iron cobalt silicide Fe3Co2Si3 (Cmmm, orthorhombic) by r2SCAN (remark: doubtful: the cell and its end members may not have kept one structure) -> alloy formation enthalpy from the Cmmm parent compounds Fe5Si3 and Co5Si3 -53.19 meV per atom